Simulation summary

compound, space group, system, theory, remark, result
Sc4Al2O9, P-3c1, (01-12) surface, "G₀W₀@r²SCAN, with the vacuum from r²SCAN", -, ionisation energy of the most stable surface (G₀W₀) 7.46 eV; one-shot GW electron affinity at the most stable facet 0.24 eV
monoclinic ordered RbNa₀.₂₅Li₀.₇₅O, Cm, (010) slab, band alignment in G0W0 (on r²SCAN's bands), -, ionisation energy of the most stable surface (G₀W₀) 2.97 eV; electron affinity χ at the G_0W_0 level -1.59 eV
tetragonal RbK₂Ta(O₂)₄, I-42m, (101) slab, band alignment in G0W0 (on r²SCAN's bands), about 1.9 eV more on a face of like energy, ionisation energy of the most stable surface (G₀W₀) 6.17 eV; electron affinity χ at the G_0W_0 level -0.67 eV
PKU-5 (Al4B6O15), -, (11-20) surface, band alignment in G0W0 (on r²SCAN's bands), from the mean of two faces 0.8 eV apart; a learned potential puts a cut that couldn't be used 0.29 J/m² lower, ionisation energy of the most stable surface (G₀W₀) 10.60 eV; one-shot GW electron affinity at the most stable facet 1.18 eV
orthorhombic KBa₃(CN₂)(N₃)F₄, Cmme, (001) slab, band alignment in G0W0 (on r²SCAN's bands), -, ionisation energy of the most stable surface (G₀W₀) 3.78 eV; electron affinity χ at the G_0W_0 level -2.32 eV
tetragonal Be(HCO₃)₂, P4₁22, (110) slab, band alignment in G0W0 (on r²SCAN's bands), -, ionisation energy of the most stable surface (G₀W₀) 9.66 eV; one-shot GW electron affinity at the most stable facet -0.66 eV
rhombohedral Ba₃Ta₂O₈, R-3m, (10-11) slab, "G₀W₀@r²SCAN, with the vacuum from r²SCAN", about 1.9 eV more on a face of like energy, ionisation energy of the most stable surface (G₀W₀) 6.34 eV; one-shot GW electron affinity at the most stable facet -0.40 eV
orthorhombic La₃AlO₆, Cmc2₁, (110) slab, band alignment in G0W0 (on r²SCAN's bands), -, ionisation energy of the most stable surface (G₀W₀) 6.12 eV; one-shot GW electron affinity at the most stable facet -0.75 eV
tetragonal Ba₃AlO₄F, I4/mcm, (101) slab, band alignment in G0W0 (on r²SCAN's bands), about 2.0 eV less on a face of like energy, ionisation energy of the most stable surface (G₀W₀) 6.09 eV; electron affinity χ at the G_0W_0 level -0.29 eV
orthorhombic Ba₃AlO₃NH₂, Pnma, (011) slab, band alignment in G0W0 (on r²SCAN's bands), about 0.5 eV less on a face of like energy, ionisation energy of the most stable surface (G₀W₀) 4.39 eV; electron affinity χ at the G_0W_0 level -0.92 eV
triclinic GaGeH₃CO₃, P-1, (001) slab, band alignment in G0W0 (on r²SCAN's bands), -, ionisation energy of the most stable surface (G₀W₀) 8.34 eV; one-shot GW electron affinity at the most stable facet 1.65 eV
monoclinic MgBe₃(CO₃)₄, C2, (10-2) slab, band alignment in G0W0 (on r²SCAN's bands), a learned potential puts a cut that couldn't be used 0.06 J/m² lower, ionisation energy of the most stable surface (G₀W₀) 11.33 eV; one-shot GW electron affinity at the most stable facet 1.44 eV
monoclinic Li₃Ba₃Sm₂ScO₉, C2/c, (011) slab, band alignment in G0W0 (on r²SCAN's bands), 4f levels left out, ionisation energy of the most stable surface (G₀W₀) 6.21 eV; electron affinity χ at the G_0W_0 level 1.13 eV
PbSn3O8, P-3m1, (0001) surface, band alignment in G0W0 (on r²SCAN's bands), -, ionisation energy of the most stable surface (G₀W₀) 9.54 eV; electron affinity χ at the G_0W_0 level 6.39 eV
Lu2YO3(OH)Se, R-3m, (0001) surface, band alignment in G0W0 (on r²SCAN's bands), -, ionisation energy of the most stable surface (G₀W₀) 3.18 eV; electron affinity χ at the G_0W_0 level -0.56 eV
cubic Y₃ScO₆, Ia-3, (111) slab, "G₀W₀@r²SCAN, with the vacuum from r²SCAN", -, ionisation energy of the most stable surface (G₀W₀) 7.43 eV; one-shot GW electron affinity at the most stable facet 1.49 eV